DFT results

formula  space group  method  lowest optical phonon at the zone centre (negative if imaginary) [cm⁻¹]
cubic Ni7V  Fm-3m  PET-OMat-S (machine-learned potential)  117.1